Simulation summary

At the DFT-PBEsol level, the band of the O-H stretch of weakly hydrogen-bonded OH bonded to Si (one mode per cell) at the reacting site before the step O-MoCl4* + H2O → O-MoCl3(OH)* + HCl (earlier: MoCl5 binds at O-H and loses Cl as HCl) on alpha-cristobalite SiO₂ (101) surface carrying 4.9 × 10¹⁴ single silanols/cm² (slab model with a cell area of 1.6 nm²) shows a bond length averaged over the stretching bonds of 0.985 Å.
According to r²SCAN+rVV10, the band of the C-H stretch of CH3 bonded to N (the higher in wavenumber of 2 such; 2 modes per cell) at the reacting site before the step NMe2* → NMe* + CH3* (earlier: NMe2 is adsorbed alone) on bare Mo(110) surface (slab model with a cell area of 1.1 nm²) has a bond length averaged over the stretching bonds of 1.099 Å and a Cartesian interatomic force constant along the bond of 28.1 eV/Å².
According to DFT-PBEsol, the band of the O-H stretch of hydrogen-bonded OH bonded to two Hf (the 3rd highest in wavenumber of 3 such; one mode per cell) at the reacting site after the step O-H* + TiCl4 → O-TiCl3* + HCl on hydroxylated m-HfO₂(1̄11) with 2.3 terminal and 2.3 bridging OH groups per nm² (slab model with a cell area of 1.3 nm²) (remark: the product may have lower forms) has a bond length averaged over the stretching bonds of 1.034 Å.
At the r²SCAN+rVV10 level, the band of the Si-H stretch of SiH bonded to three Si (2 modes per cell) at the reacting site before the step O-H* + O-MoO2Cl* → (O)2MoO2* + HCl (earlier: MoO2Cl2 binds at O-H and loses Cl as HCl) on Si(100)-(2×1):H,OH (one of each per dimer, OH at the same end of every dimer in a row) (slab model with a cell area of 1.2 nm²) shows a bond length averaged over the stretching bonds of 1.493 Å and a Cartesian interatomic force constant along the bond of 16.1 eV/Å².
According to DFT-PBEsol, the band of the Ge-O stretch of O bonded to Ge and Mo (one mode per cell) at the reacting site before the step MoO2Cl* → MoO2* + Cl* (earlier: MoO2Cl2 dissociates at its bond to Cl) on bare buckled-dimer Ge(100)-p(2×2) surface (slab model with a cell area of 1.3 nm²) has a bond length averaged over the stretching bonds of 1.908 Å.
At the r²SCAN+rVV10 level, the band of the Ni-C stretch of C bonded to Ni and O (one mode per cell) at the reacting site after the step Ni(CO)4 → Ni(CO)3* + CO* on bare Ru(0001) surface (slab model with a cell area of 1.0 nm²) (remark: the product may have lower forms) shows a bond length averaged over the stretching bonds of 1.758 Å and a Cartesian interatomic force constant along the bond of 11.7 eV/Å².
At the r²SCAN+rVV10 level, the band of the O-H stretch of weakly hydrogen-bonded OH bonded to Hf and two La (one mode per cell) at the reacting site before the step O-H* + O-HfCl3* → (O)2HfCl2* + HCl (earlier: HfCl4 binds at O-H and loses Cl as HCl) on hydroxylated h-La₂O₃(0001) (10.0 OH nm⁻²) (slab model with a cell area of 1.2 nm²) (remark: one of several forms of this termination) shows a bond length averaged over the stretching bonds of 0.969 Å, a Cartesian interatomic force constant along the bond of 46.4 eV/Å² and a H···Cl hydrogen-bond length of 2.63 Å.
According to r²SCAN+rVV10, the band of the Mo-O stretch of O bonded to Mo (the higher in wavenumber of 2 such; one mode per cell) at the reacting site after the step S-H* + MoO2Cl2 → S-MoO2Cl* + HCl on ZnS(110) (B3 structure) with a partially dissociated H₂S layer (1:1 with surface Zn, one-third present as SH + H) (slab model with a cell area of 1.2 nm²) (remark: the product may have lower forms) has a bond length averaged over the stretching bonds of 1.684 Å and a Cartesian interatomic force constant along the bond of 49.8 eV/Å².
According to rev-vdW-DF2, the band of the antisymmetric N-C stretch of CH3 bonded to N (one mode per cell) at the reacting site after the step N-H* + Mo(NtBu)2(NMe2)2 → N-Mo(NtBu)2(NMe2)* + HNMe2 on β-Si₃N₄(0001) with NH₂ and NH coverages of 6.0 and 6.0 nm⁻² (slab model with a cell area of 1.5 nm²) (remark: the product may have lower forms) has a bond length averaged over the stretching bonds of 1.454 Å.
At the rev-vdW-DF2 level, the band of the symmetric Si-H stretch of SiH2 bonded to two O (one mode per cell) at the reacting site after the step O-SiH3* + H2O → O-SiH2(OH)* + H2 (earlier: SiH3(NiPr2) binds at O-H and loses NiPr2 as HNiPr2) on amorphous InGaZnO4 with 6.9 OH per nm² (1.2 nm² cell) (remark: one small patch, and a learned potential made the glass; the product may have lower forms) shows a bond length averaged over the stretching bonds of 1.503 Å.
According to r²SCAN+rVV10, the band of the antisymmetric C-H stretch of CH3 bonded to Si (mixed with the antisymmetric C-H stretch of CH3 bonded to N; 4 modes per cell) at the reacting site after the step SiMe2(NMe2)2 → SiMe2(NMe2)* + NMe2* on bare (0001) surface of α-Al₂O₃ (slab model with a cell area of 1.4 nm²) (remark: other bonds also changed, which the equation doesn't show; the product may have lower forms) has a bond length averaged over the stretching bonds of 1.094 Å and a Cartesian interatomic force constant along the bond of 30.0 eV/Å².
At the DFT-PBEsol level, the band of the C-H stretch of CH3 bonded to N (the higher in wavenumber of 2 such; one mode per cell) at the reacting site after the step SiMe3(NMe2) → SiMe3* + NMe2* on adsorbate-free monoclinic ZrO₂(1̄11) (slab model with a cell area of 1.3 nm²) (remark: the product may have lower forms) shows a bond length averaged over the stretching bonds of 1.105 Å.
According to r²SCAN+rVV10, the band of the O-H stretch of hydrogen-bonded OH bonded to Ga (one mode per cell) at the reacting site after the step O-H* + MoO2Cl2 → O-MoO2Cl* + HCl on OH/H-terminated GaAs(110) (one OH on each surface Ga, one H on each surface As) (slab model with a cell area of 1.4 nm²) (remark: the product may have lower forms) has a bond length averaged over the stretching bonds of 0.970 Å, a Cartesian interatomic force constant along the bond of 45.8 eV/Å² and a H···O hydrogen-bond length of 1.93 Å.